r2SCAN + Kubo-Greenwood on PBEsol geometries gives site-exchange disorder in TaSi₂ in P6₂22, No. 180 (LRO parameter 0.50, ordered = 1, random = 0, no phonons, orientation-averaged) (remark: not checked against measurements; the lattice partly rebuilt itself on relaxing; a cell changed shape, which a film might not allow) a residual resistivity of 170 μΩ cm.
PBEsol + Kubo-Greenwood gives a random distribution of interstitial oxygen in TiSi in Pnma, No. 62 (defect-to-lattice-site ratio 6.2:100, frozen ions, orientationally averaged) (remark: not checked against measurements; may be somewhat high, as the method gives the perfect crystal a resistivity too; the host has few or slow carriers, so it may be off severalfold) a residual resistivity of 163 μΩ cm and a residual resistivity per defect concentration of 26 μΩ cm per % of sites.
LDA + Kubo-Greenwood on PBEsol geometries gives a random distribution of interstitial nitrogen in MoSi₂ in I4/mmm, No. 139 (defect-to-lattice-site ratio 5.8:100, frozen ions, orientationally averaged) (remark: not checked against measurements; the extrapolation to zero broadening is over 20% unsure; the cells have too few levels near the Fermi level for a sure extrapolation; the true value may be far higher, owing to localization; the host has few or slow carriers, so it may be off severalfold) a residual resistivity of 428 μΩ cm and a residual resistivity per defect concentration of 74 μΩ cm per % of sites.
LDA + Kubo-Greenwood on PBEsol geometries predicts that Ru₈₀C₂₀ in the amorphous state (melt-quenched, frozen ions) (remark: the same calculation in r2SCAN missed its lab check on glasses; not fully relaxed; a learned potential made the glass) has a residual resistivity of 96.4 μΩ cm.
LDA + Kubo-Greenwood on PBEsol geometries gives randomly distributed Si vacancies in RuSi in Pm-3m, No. 221 (2.8 defects per 100 lattice sites, i.e. 6% of the Si sublattice, static lattice, directionally averaged) (remark: not checked against measurements; the extrapolation to zero broadening is over 20% unsure; may be somewhat high, as the method gives the perfect crystal a resistivity too) a residual resistivity of 10.3 μΩ cm and a residual resistivity per defect concentration of 3.6 μΩ cm per % of sites.
LDA + Kubo-Greenwood on PBEsol geometries predicts that randomly distributed substitutional P on Si sites in WSi₂ in I4/mmm, No. 139 (5.8 defects per 100 lattice sites, i.e. 9% of the Si sublattice, static lattice, directionally averaged) (remark: not checked against measurements; the extrapolation to zero broadening is over 20% unsure; the host has few or slow carriers, so it may be off severalfold) has a residual resistivity of 27.8 μΩ cm and a residual resistivity per defect concentration of 4.8 μΩ cm per % of sites.
LDA + Kubo-Greenwood on PBEsol geometries gives randomly distributed Rh vacancies in RhAl in Pm-3m, No. 221 (6.1 defects per 100 lattice sites, i.e. 12% of the Rh sublattice, static lattice, directionally averaged) (remark: not checked against measurements) a residual resistivity of 71.0 μΩ cm and a residual resistivity per defect concentration of 12 μΩ cm per % of sites.
PBEsol + Kubo-Greenwood predicts that randomly distributed Zr vacancies in ZrN in Fm-3m, No. 225 (12.0 defects per 100 lattice sites, i.e. 24% of the Zr sublattice, static lattice, directionally averaged) (remark: not checked against measurements; the cells have too few levels near the Fermi level for a sure extrapolation; the true value may be far higher, owing to localization; it may even be an insulator) has a residual resistivity of 1590 μΩ cm and a residual resistivity per defect concentration of 130 μΩ cm per % of sites.
PBEsol + Kubo-Greenwood gives randomly distributed substitutional Al on Ti sites in Al₃Ti in I4/mmm, No. 139 (D0₂₂ structure, 3.1 defects per 100 lattice sites, i.e. 12% of the Ti sublattice, static lattice, directionally averaged) (remark: not checked against measurements) a residual resistivity of 80.8 μΩ cm and a residual resistivity per defect concentration of 26 μΩ cm per % of sites.
PBEsol + Kubo-Greenwood gives randomly distributed Ni vacancies in NiSi₂ in Fm-3m, No. 225 (2.9 defects per 100 lattice sites, i.e. 9% of the Ni sublattice, static lattice, directionally averaged) (remark: not checked against measurements) a residual resistivity of 28.0 μΩ cm and a residual resistivity per defect concentration of 9.7 μΩ cm per % of sites.
PBEsol + Kubo-Greenwood predicts that randomly placed Si atoms on Al sites in Al in Fm-3m (2.9 per 100 lattice sites, atoms at rest, averaged over directions) (remark: not checked against measurements) has a residual resistivity of 1.8 μΩ cm and a residual resistivity per defect concentration of 0.62 μΩ cm per % of sites.
LDA + Kubo-Greenwood on PBEsol geometries gives randomly distributed N vacancies in HfN in Fm-3m, No. 225 (5.8 defects per 100 lattice sites, i.e. 12% of the N sublattice, static lattice, directionally averaged) (remark: not checked against measurements) a residual resistivity of 66.8 μΩ cm and a residual resistivity per defect concentration of 12 μΩ cm per % of sites.
LDA + Kubo-Greenwood on PBEsol geometries predicts that a random distribution of interstitial hydrogen in Ru in P6₃/mmc, No. 194 (defect-to-lattice-site ratio 12.0:100, frozen ions, orientationally averaged) (remark: not checked against measurements) has a residual resistivity of 3.3 μΩ cm and a residual resistivity per defect concentration of 0.28 μΩ cm per % of sites.
LDA + Kubo-Greenwood on PBEsol geometries gives randomly distributed Ni vacancies in Ni₂Si in Pnma, No. 62 (6.2 defects per 100 lattice sites, i.e. 9% of the Ni sublattice, static lattice, directionally averaged) (remark: not checked against measurements) a residual resistivity of 55.7 μΩ cm and a residual resistivity per defect concentration of 8.9 μΩ cm per % of sites.
LDA + Kubo-Greenwood on PBEsol geometries predicts that randomly distributed Fe vacancies in FeSi₂ in P4/mmm, No. 123 (6.2 defects per 100 lattice sites, i.e. 19% of the Fe sublattice, static lattice, directionally averaged) (remark: not checked against measurements; may be somewhat high, as the method gives the perfect crystal a resistivity too; the host has few or slow carriers, so it may be off severalfold) has a residual resistivity of 201 μΩ cm and a residual resistivity per defect concentration of 32 μΩ cm per % of sites.
LDA + Kubo-Greenwood on PBEsol geometries predicts that site-exchange disorder in CuAl₂ in I4/mcm, No. 140 (LRO parameter -0.01, ordered = 1, random = 0, no phonons, orientation-averaged) (remark: not checked against measurements; the lattice partly rebuilt itself on relaxing; a cell changed shape, which a film might not allow) has a residual resistivity of 42.1 μΩ cm.
LDA + Kubo-Greenwood on PBEsol geometries gives randomly distributed C vacancies in TaC in Fm-3m, No. 225 (12.0 defects per 100 lattice sites, i.e. 24% of the C sublattice, static lattice, directionally averaged) (remark: not checked against measurements) a residual resistivity of 147 μΩ cm and a residual resistivity per defect concentration of 12 μΩ cm per % of sites.
LDA + Kubo-Greenwood on PBEsol geometries predicts that randomly distributed substitutional Zr on Si sites in ZrSi₂ in Cmcm, No. 63 (5.9 defects per 100 lattice sites, i.e. 9% of the Si sublattice, static lattice, directionally averaged) (remark: not checked against measurements; the lattice partly rebuilt itself on relaxing) has a residual resistivity of 186 μΩ cm and a residual resistivity per defect concentration of 32 μΩ cm per % of sites.
LDA + Kubo-Greenwood on PBEsol geometries predicts that randomly distributed substitutional Al on Rh sites in Rh in Fm-3m, No. 225 (defect-to-lattice-site ratio 5.8:100, frozen ions, orientationally averaged) (remark: not checked against measurements) has a residual resistivity of 19.8 μΩ cm and a residual resistivity per defect concentration of 3.4 μΩ cm per % of sites.
r2SCAN + Kubo-Greenwood on PBEsol geometries predicts that randomly distributed substitutional Si on W sites in WC in P-6m2, No. 187 (5.9 defects per 100 lattice sites, i.e. 12% of the W sublattice, static lattice, directionally averaged) (remark: not checked against measurements; the true value may be far higher, owing to localization; some light atoms bonded to each other) has a residual resistivity of 405 μΩ cm and a residual resistivity per defect concentration of 69 μΩ cm per % of sites.
r2SCAN + Kubo-Greenwood on PBEsol geometries gives randomly distributed substitutional Cl on Ru sites in RuAl in Pm-3m, No. 221 (11.8 defects per 100 lattice sites, i.e. 24% of the Ru sublattice, static lattice, directionally averaged) (remark: not checked against measurements; the true value may be far higher, owing to localization; the lattice partly rebuilt itself on relaxing) a residual resistivity of 322 μΩ cm and a residual resistivity per defect concentration of 27 μΩ cm per % of sites.
PBEsol + Kubo-Greenwood gives randomly placed interstitial O atoms in Al3Nb in I4/mmm (D022 structure, 6.2 per 100 lattice sites, atoms at rest, averaged over directions) (remark: not checked against measurements; over 15% unsure, as the sampled cells differ; the extrapolation to zero broadening is over 20% unsure; the cells have too few levels near the Fermi level for a sure extrapolation; the true value may be far higher, owing to localization; the host has few or slow carriers, so it may be off severalfold) a residual resistivity of 426 μΩ cm and a residual resistivity per defect concentration of 68 μΩ cm per % of sites.
PBEsol + Kubo-Greenwood gives amorphous CuAl (melt-quenched, atoms at rest) (remark: the same calculation in r2SCAN missed its lab check on glasses; a learned potential made the glass) a residual resistivity of 66.9 μΩ cm.
LDA + Kubo-Greenwood on PBEsol geometries gives randomly distributed substitutional Si on Ti sites in TiSi₂ in Cmcm, No. 63 (3.0 defects per 100 lattice sites, i.e. 9% of the Ti sublattice, static lattice, directionally averaged) (remark: not checked against measurements; many defects may have changed form on relaxing) a residual resistivity of 92.1 μΩ cm and a residual resistivity per defect concentration of 30 μΩ cm per % of sites.